{"formula": "clean amorphous InGaZnO4", "case": "In atom (in C6H15InN; bonded to 2 C and N, and to O of the surface) of reacted (3-dimethylaminopropyl)dimethylindium (split into C6H15InN (on O) and CH3 (on In)), coverage 0.86 per nm²", "xc": "PBEsol ΔSCF on r2SCAN+rVV10 geometries", "remark": "its lab check passed, but had no case like this; one small patch, and a learned potential made the glass; its calibration, in a metal, may not carry over; other products may be lower", "core-level In 3d5/2 binding energy (from the vacuum level of the adsorbate-free surface, calibrated to one measured line) [eV]": 450.25}
{"formula": "stepped Si(001)-(2×1) with rebonded SB steps, H-terminated except at the reaction site", "case": "reaction SiH4(g) → SiH3* + H* (dissociative adsorption) at two neighbouring rebonded atoms at a step's foot (bare Ge and bare Ge), 4.73 nm² cell", "xc": "transition-state theory on rev-vdW-DF2//r2SCAN+rVV10", "remark": "r2SCAN+rVV10 missed its lab check on barriers", "log10 of the rate constant of crossing the barrier in s⁻¹ (from the adsorbed state, 1000 °C)": 11.4}
{"formula": "polar orthorhombic (Pca21) HfO2 with Ca on 3.12% of the cation sites and compensating vacancies on 1.56% of the O sites", "case": "(111) film at +2% biaxial strain, one quasi-random Hf31CaO63 cell", "xc": "r2SCAN+rVV10", "volume per cation site [Å³]": 34.04, "mean polar displacement of the anions from their fluorite sites [Å]": 0.257, "mean in-plane stress (positive if tensile) [GPa]": 6.8}
{"formula": "cubic InP", "sg": "F-43m", "case": "in shear on (001) along [100], other stresses relaxed", "xc": "RPBE", "remark": "not checked against measurements", "engineering shear strain at the peak stress [%]": 28}
{"formula": "RhSi", "sg": "Pnma", "case": "free-standing 0.32 nm thick (001) film, 4 atomic layers, both faces Si-terminated and cut 0.93 Å above the next Rh layer", "xc": "DFT-r2SCAN", "remark": "the relaxation wasn't fully converged; magnetic here, unlike the bulk, perhaps spuriously; functionals differ widely on its moments", "largest atomic magnetic moment [μB]": 0.31, "lowest atomic magnetic moment (negative if opposed to the largest) [μB]": 0.11, "net sum of the atomic magnetic moments (per 4-atom cell) [μB]": 0.84}
{"formula": "amorphous SiO2 with 4.1 × 10¹⁴ Si-CH3 groups/cm²", "case": "etch step (*O)2Si(CH3)2 + HF(g) + HF(g) → (*O)2SiF(CH3) + CH4(g) + HF(g) (HF replacing CH3, with a second HF as the proton's relay), at the Si that starts bonded to O at 1.64, O at 1.65, C at 1.84 and C at 1.85 Å, whose 1.85 Å bond breaks, 1.45 nm² cell", "xc": "RPBE//r2SCAN+rVV10", "remark": "not checked against measurements; may include the release of crowding strain; one patch of a glass that a learned potential made; one site of one small amorphous model", "reaction energy (from the separated reactants to the separated products) [eV]": -1.68, "reaction energy (from the separated reactants to the adsorbed products, before desorption) [eV]": -1.49}
{"formula": "Mo self-adatom on Mo(110) with 25 at.% Pd in the outermost layer", "xc": "r2SCAN+rVV10", "remark": "the added element's arrangement is assumed", "distance to the nearest Mo atom (at the easiest hop's saddle) [Å]": 2.20, "height above the clean surface's outermost atom (at the easiest hop's saddle) [Å]": 1.75, "Bader charge (at the easiest hop's saddle) [e]": 0.16, "magnitude of its Hirshfeld spin moment (at the easiest hop's saddle) [μB]": 1.24}
{"formula": "amorphous phase of In-Ga-Zn-O with 2:1:2 cation stoichiometry", "case": "13 non-hydroxyl O atoms (those within 4 Å of the defect) at interstitial H (charge +1; as a hydroxyl; nearest metals Ga at 2.3 Å, Ga at 2.5 Å, Zn at 2.7 Å, Ga at 3.3 Å and In at 3.3 Å)", "xc": "DFT-r2SCAN", "remark": "not checked against measurements; a learned potential made the glass; includes a lasting rearrangement of the glass; without the cell's charged background, about 0.2 eV higher per unit of positive charge", "mean initial-state O 1s binding-energy shift (relative to the same atoms without the defect) [eV]": 0.17}